| crystal | space group | case | functional | remark | result |
|---|---|---|---|---|---|
| La3Rh2Pt7 | #12 | Rh_i⁰, 36-atom cell | DFT-PBEsol | - | density of states within about 0.4 eV of the Fermi energy 0.674 states/eV per atom |
| 1T-PdSe2 | P-3m1 | - | DFT-PBEsol | - | density of states within about 0.4 eV of the Fermi energy 0.397 states/eV per atom |
| V2Ni13 | P-1 | neutral V vacancy, 30-atom cell | DFT-r2SCAN | doubtful | density of states within about 0.4 eV of the Fermi energy 1.095 states/eV per atom; spin polarization near EF -49.85 %; total spin moment per cell 11.21 μ_B; largest atomic spin magnetic moment 0.784 μ_B |
| Ti2Co3Ni | #166 | Ta_Ti, 1 in 8 | HSEsol | doubtful: the cells may be in different spin or electronic states, so their differences needn't come from the stated change | density of states within about 0.4 eV of the Fermi energy 0.528 states/eV per atom |
| TiV5W2 | #139 | - | DFT (LDA) | - | density of states within about 0.4 eV of the Fermi energy 1.421 states/eV per atom |
| Ta5Al3 | #65 | In_Al (next to 4 Al and 8 Ta), 1 in 12 | DFT-PBEsol | - | density of states within about 0.4 eV of the Fermi energy 0.599 states/eV per atom |
| Hf5Ti5Ge6 | Amm2 | neutral Hf vacancy (next to 5 Ge, 6 Hf and 4 Ti), 32-atom cell | DFT-HSE06 | - | density of states within about 0.4 eV of the Fermi energy 0.389 states/eV per atom |
| Pt9In2Bi | #123 | V_Pt⁰ (site 2 of 4), 24-atom cell | r²SCAN+SOC | - | density of states within about 0.4 eV of the Fermi energy 0.446 states/eV per atom |
| MgW2O6 | #31 | Sr_Mg, 1 in 4 | HISS | doubtful: the cell isn't fully relaxed | density of states within about 0.4 eV of the Fermi energy 0.217 states/eV per atom |
| TaNb4VC3 | #156 | O_C (next to 3 Nb and 3 V), 1 in 12 | DFT-HSE06 | - | density of states within about 0.4 eV of the Fermi energy 0.307 states/eV per atom |
| SnGe | #115 | P_Ge (next to 2 Ge and 2 Sn), 1 in 16 | r²SCAN+rVV10+SOC | - | density of states within about 0.4 eV of the Fermi energy 0.136 states/eV per atom |
| Y8GaSb3Te4 | R-3m | Sn substituting for Sb, 1 in 6 | r²SCAN+rVV10 | - | density of states within about 0.4 eV of the Fermi energy 0.269 states/eV per atom |
| IrRh2Ni2Al5 | #160 | Si_Al (next to 1 Ir, 1 Ni and 6 Rh), 20% Si | DFT-r2SCAN | - | density of states within about 0.4 eV of the Fermi energy 0.335 states/eV per atom |
| Mg2InGa | #123 | - | GAM | - | density of states within about 0.4 eV of the Fermi energy 0.380 states/eV per atom |
| Y8As3PS3 | #166 | P_i⁰, 30-atom cell | DFT-PBEsol | - | density of states within about 0.4 eV of the Fermi energy 0.325 states/eV per atom |
| Sr2FeMoO6 | I4/m | - | DFT-PBEsol | - | density of states within about 0.4 eV of the Fermi energy 0.206 states/eV per atom; spin polarization near EF -79.54 %; largest atomic spin magnetic moment 3.607 μ_B |
| Co7Cu | #225 | V_Co⁰ (next to 12 Co), 32-atom cell | DFT-r2SCAN | - | density of states within about 0.4 eV of the Fermi energy 0.848 states/eV per atom; spin polarization near EF -71.21 %; largest atomic spin magnetic moment 1.983 μ_B |
| PtCd4 | #87 | - | r²SCAN+D3(BJ) | - | density of states within about 0.4 eV of the Fermi energy 0.244 states/eV per atom |
| Y3SnTe2 | C2/m | Zr substituting for Y (site 2 of 2), 1 in 15 | EV93 | - | density of states within about 0.4 eV of the Fermi energy 0.388 states/eV per atom |
| Cu6MnO8 | #139 | Li_Cu, 1 in 12 | DFT-r2SCAN | - | density of states within about 0.4 eV of the Fermi energy 0.229 states/eV per atom; spin polarization near EF -11.13 %; total spin moment per cell 2.14 μ_B |
| VAu3 | #139 | Au_V⁰, 32-atom cell | DFT-PBEsol | - | density of states within about 0.4 eV of the Fermi energy 0.792 states/eV per atom; spin polarization near EF 12.57 %; total spin moment per cell 3.041 μ_B; largest atomic spin magnetic moment 2.223 μ_B |
| La5RuSn2 | #55 | - | vdW-DF3-opt2 | - | density of states within about 0.4 eV of the Fermi energy 0.904 states/eV per atom |
| gamma-trititanium pentoxide | - | - | GFN1-xTB (tight binding) | - | density of states within about 0.4 eV of the Fermi energy 1.375 states/eV per atom |
| Si2GeSn | #25 | V_Sn⁰ (next to 2 Ge and 2 Sn), 32-atom cell | DFT-PBEsol | - | density of states within about 0.4 eV of the Fermi energy 0.189 states/eV per atom |